Computed values

| formula | theory | remark | thermochemical threshold Eth(0 K) [eV] |
|---|---|---|---|
| gas-phase ion-pair formation e⁻ + FeCp(SiH3)(CO) → FeCp(CO)⁺ + SiH3⁻ + e⁻ | PBE0-D3(BJ)//ωB97X-D3(BJ) | not checked against measurements; a ground state's spin is unsure | 7.65 |